Task: estimate the RPBE-D3//r2SCAN+rVV10 result for MoOCl4 adsorbed on hydroxylated monoclinic ZrO2(-111), with 4.5 bridging OH per nm² (coverage 0.75 per nm², intact) (remark: not checked against measurements; a bond of the surface opens).
Answer: adsorption energy (negative if bound) -1.80 eV

Q: What does r2SCAN+rVV10 give for the reaction Si-N + H2O → Si-OH + H-N of one molecule with one Si-N bond in Si₄₄N₆₂H₂₆ supercell representing amorphous SiN:H with 20 at% H (for one representative 1.8 Å Si–N bond, attacked Si coordinated by 4 N, leaving N by 3 Si, at 113° and 140° to the breaking bond) (remark: barely checked against measurements; the glass is a bond-switching model; probably about 0.2 eV too low, to judge by coupled cluster on molecules; the attacked bond doesn't fully break; includes a lasting rearrangement of the glass)?
A: The transition-state energy (relative to the free gas and the empty glass) is 1.90 eV.

Task: estimate the RPBE//rev-vdW-DF2 result for Ti(CH₃)Cl₃(ads) → TiCl₃(ads) + CH₃(ads) on C49-TiSi₂(021) (Si termination, a < c < b) (remark: DFT didn't follow the whole path; the reactant is unbound in this method, so this means little).
Answer: activation barrier from the adsorbed reactant 0.96 eV

Task: estimate the r2SCAN+rVV10 result for a free-standing α-Al₂O₃(112̄0) thin film (corundum, R3̄c, 6 cation layers) (planes indexed using lattice constants 4.8, 4.8, 13.0 Å, after adsorption of 2 NH₃ on each face of the 36 Å² cell) (remark: not checked against measurements; sensitive to the arrangement of H).
Answer: magnitude of the difference between its faces' vacuum levels 0.00 eV and change in ionisation energy from the bare film (from the bulk band edge, mean of both faces) -3.31 eV

Q: What does r2SCAN with spin–orbit coupling + Boltzmann transport with a constant mean free path give for tetragonal LaCoGe₃ (I4mm, No. 107) (after r2SCAN structural relaxation) (remark: the same calculation in r2SCAN missed its lab check)?
A: The ordinary weak-field Hall coefficient at 295 K (negative if electron-like) (field along a) is 0.521 ×10⁻¹⁰ m³/C, the ordinary weak-field Hall coefficient at 295 K (negative if electron-like) (field along c) is 1.87 ×10⁻¹⁰ m³/C and the ordinary weak-field Hall coefficient at 295 K (negative if electron-like) (averaged over directions) is 0.971 ×10⁻¹⁰ m³/C.

Task: estimate the r²SCAN result for substitutional C on the O site paired with substitutional Si on the Hf site in monoclinic ordered Hf₀.₅Zr₀.₅O₂ (Pc, No. 7) (polar orthorhombic phase, Hf and Zr in alternate (001) planes, charge +4, at a 4-fold site of O, C1 symmetry, local vibrational mode: the 2nd highest of 5, mainly a stretch of O-C) (remark: its lab check passed, but had no case like this).
Answer: harmonic wavenumber 1397 cm-1, harmonic wavenumber (¹³C in place of ¹²C at the defect's C) 1360 cm-1 and harmonic wavenumber (¹⁸O in place of ¹⁶O at an O 1.28 Å from the defect's C) 1373 cm-1

Q: What does scalar-relativistic r2SCAN give for a two-atom system of uncharged Si and Zn in free space (lowest state found, φ defined by V(r) = (Z_1Z_2e²/4πε_0r)φ(r)) (remark: not checked against measurements)?
A: The screening function (0.2 Å apart) is 0.265, the screening function (0.25 Å apart) is 0.208, the screening function (0.3 Å apart) is 0.163, the screening function (0.35 Å apart) is 0.129, the screening function (0.4 Å apart) is 0.102 and the screening function (0.45 Å apart) is 0.0824.

Task: estimate the LC-ωPBE result for a Si dangling bond (backed by three O) near the interface of nitrided SiO2 on Si0.75Ge0.25(110) strained to Si (6.1 Å into the amorphous SiO2 from interface 1, total charge 0, reaction: Si• + H2 → Si-H + H) (remark: one path at one site in one model; the same calculation in HSE06 missed its lab check).
Answer: forward barrier 0.52 eV, reverse barrier 0.24 eV and reaction energy (final less initial state) 0.28 eV

Task: estimate the HSE06 ΔSCF on r2SCAN geometries result for a vacancy of O next to a vacancy of Si in HfSiO4 (I41/amd) (charge -2, atom: O with 2 Hf at 1.96 Å, 1.8 Å from the defect) (remark: such values missed their lab check).
Answer: core-level O 1s binding-energy shift (relative to the perfect crystal) -2.70 eV

Q: What does RPBE//PBE0-D3(BJ) give for the gas-phase reaction TaCl5 → TaCl4 + Cl?
A: The reaction enthalpy at 298 K is 333.7 kJ/mol.

Task: estimate the HSE06 on r2SCAN geometries result for a Zn atom (bonded to 4 O; 3.14 Å from the defect) at interstitial H (charge -1; as a hydroxyl; nearest metals Zn at 2.5 Å, Ga at 2.7 Å, Zn at 2.7 Å, In at 2.8 Å and Zn at 2.8 Å) in glassy InGaZnO₄ (remark: such values missed their lab check; a learned potential made the glass; metals trap two of the electrons, and in HSE06 such forms are almost never as stable as charge +1; includes a lasting rearrangement of the glass).
Answer: quadrupole coupling C_Q of ⁶⁷Zn 19.8 MHz

Task: estimate the transition-state theory on RPBE//r2SCAN+rVV10 result for the etch step *NH2 + *NH → *N + NH3(g) (NH3 forming from NH2 and a neighbouring NH; once the site has reacted with 3 HF) on bare AlN(10-10) (0.93 nm² cell) (remark: not checked against measurements; the initial surface may have a lower form; the products lie above the transition state).
Answer: log10 of the rate constant of crossing the barrier in s⁻¹ (25 °C) -33.5, log10 of the rate constant of crossing the barrier in s⁻¹ (250 °C) -13.3 and log10 of the rate constant of crossing the barrier in s⁻¹ (600 °C) -2.5